| compound | symmetry | system | theory | remark | result |
|---|---|---|---|---|---|
| Na14Mg2Te9 | P-3 | Pr on Na's site, site 6g at 0.02 0.35 0.09 | r²SCAN+rVV10 with HSE06 band edges | further charges may be stable | E$_{ZPL}$ (hole capture, initial charge +1) 2.08 eV; relaxation energy for hole capture in charge state +1 0.48 eV; mean phonon energy ħω for hole capture at q = +1 19 meV; lower-bound estimate of the Huang–Rhys parameter S for hole trapping in charge state +1 25.7; classical barrier for nonradiative hole capture in charge state +1 1.35 eV; PL peak position for radiative hole capture by the +1 charge state 1.61 eV |
| beta-InSe | P6$_{3}$/mmc | P replacing Se | r²SCAN+rVV10 with HSE06 band edges | - | zero-phonon line (ZPL) for electron capture at q = 0 0.97 eV; relaxation energy E$_{rel}$ (electron capture, initial charge 0) 0.26 eV; average phonon energy for electron capture in charge state 0 17 meV; S (Huang–Rhys, lower bound) for e⁻ capture at q = 0 15.3; classical energy barrier to non-radiative electron capture by the defect in charge state 0 0.49 eV; photoluminescence peak energy for radiative recombination of a conduction-band electron with the defect in charge state 0 0.71 eV |
| HfZrO4 | Cmmm | Cr on Zr's site | HSE06 | - | zero-phonon line (ZPL) for electron capture at q = 0 4.11 eV; relaxation energy E$_{rel}$ (electron capture, initial charge 0) 1.08 eV; average phonon energy for electron capture in charge state 0 79 meV; S (Huang–Rhys, lower bound) for e⁻ capture at q = 0 13.7; classical energy barrier to non-radiative electron capture by the defect in charge state 0 2.11 eV; photoluminescence peak energy for radiative recombination of a conduction-band electron with the defect in charge state 0 3.02 eV |
| beta-BaZrF$_{6}$ | - | F vacancy defect, Wyck. 16o, x/a = 0.19, y/b = 0.13, z/c = 0.75 | r²SCAN with HSE06 band edges | - | E$_{ZPL}$ (hole capture, initial charge 0) 7.70 eV; relaxation energy for hole capture in charge state 0 2.34 eV; PL peak position for radiative hole capture by the 0 charge state 5.36 eV; PL FWHM (300 K, hole capture, initial charge 0) 0.88 eV |